crystal, method, net QTAIM charge on the adsorbate [e], ΔΦ_ads at an area of 1.02 nm² per adsorbate [eV], upper end of the adsorbate's harmonic vibrational spectrum [1/cm]
Ru(EtCp) adsorbed on Ru(0001), rev-vdW-DF2, 0.11, -0.99, 3157